[RPBE//r²SCAN+rVV10] NiAl(110) slab, initially bare, with I surface coverage of 1.1 atoms per square nanometre, reaction I(g) → I(surface), 0.92 nm² cell (remark: r2SCAN+rVV10 missed its lab check): ΔEr averaged over coverage from 0 to this value = -2.08 eV
[PBEsol ΔSCF on r²SCAN+rVV10 geometries] pristine monoclinic ZrO2(-111), C atom (bonded to H, 2 C and Ru; one of 7 alike) of intact adsorbed Ru(EtCp)2, coverage 0.75 per nm² (remark: its lab check passed, but had no case like this): C 1s core-level binding energy (CLBE, from the surface's pre-adsorption vacuum level, aligned to one measured peak) = 290.06 eV
[DFT (r2SCAN)] one added water molecule (whole or as two hydroxyls) in amorphous In-Zn oxide (In:Zn = 1:5), mean over sites beside voids (remark: a learned potential made the glass; not checked against measurements, and a related check on crystals missed): energy difference ΔE (two hydroxyls minus intact molecule) = -0.89 eV
[optB88-vdW//rev-vdW-DF2] the reaction Al(Me-amd)(C2H5)2* → Al(Me-amd)(C2H5)* + C2H5* on Al-terminated RuAl(100), Me-amd: N,N'-dimethylacetamidinate (remark: the same calculation in rev-vdW-DF2 missed its lab check): barrier height from the adsorbed reactant to the transition state = 0.58 eV, apparent activation barrier, referenced to the gas-phase reactant = -1.38 eV
[rev-vdW-DF2] surface reaction HCOOH_ads → HCOO_ads + H_ads on single-crystal Rh(211) (remark: this method missed its lab check): barrier height from the adsorbed reactant to the transition state = 0.37 eV, apparent activation barrier, referenced to the gas-phase reactant = -0.63 eV
[LAK ΔSCF on r²SCAN geometries] orthorhombic Hf0.5Zr0.5O2 sandwiched between W(001) electrodes with 6.0 additional O atoms/nm², Zr atom (bonded to 7 O at 2.08 to 2.25 Å and 1 H at 2.38 Å; bonded to the added H; 2.7 Å into the orthorhombic Hf0.5Zr0.5O2 from the electrode's outer plane that the polarization points towards) at interstitial H (0.4 Å outside the electrode's outer plane that the polarization points towards) in a stack (remark: atoms' shifts narrowly missed their lab check; one small model of the interface; the stack has a lower, rebuilt form; a final state screened by an electron from the metal, up to 1 eV under the poorly screened one; the oxide's binding energies are probably too high): Zr 3d binding energy relative to gas-phase ZrF4 (solid referenced to the Fermi level, gas to the vacuum level) = -9.19 eV
[PBEsol (partly with r²SCAN force constants) + T-matrix and Boltzmann transport] MgO in Fm-3m, interstitial H, charge -1, no free-carrier scattering (remark: the same calculation in r2SCAN missed its lab check on dopants that give free carriers; the defect's scattering is probably a little low): κ_lat(300 K) at a defect concentration of 1×10¹⁷ cm⁻³ = 54.2 W m-1 K-1, lattice thermal conductivity at 300 K for a defect concentration of 1 × 10¹⁸ cm⁻³ = 54.0 W m-1 K-1, lattice thermal conductivity (LTC) with 1 × 10^19 defects/cm^3 at T = 300 K = 52.2 W m-1 K-1, κph (T = 300 K, N_def = 1 × 10²⁰ cm⁻³) = 40.9 W m-1 K-1, phonon heat conductivity for 1 × 10²¹ defects per cubic centimeter at 300 K = 19.7 W m-1 K-1
[PBEsol ΔSCF on r²SCAN+rVV10 geometries] clean (111) surface of copper, surface Cu atom (bonded to 9 Cu, and to As of the adsorbate; level with the adsorbate-free surface's top heavy atom) beside intact adsorbed AsCl3, coverage 1.14 per nm² (remark: its lab check passed, but had no case like this; at best metastable, as a reacted form is lower): copper 2p3/2 electron binding energy below the Fermi level after calibration against a single experimental peak = 933.18 eV, copper 2p3/2 core-electron binding energy shift (ΔCEBE) from the same level in the substrate = 0.36 eV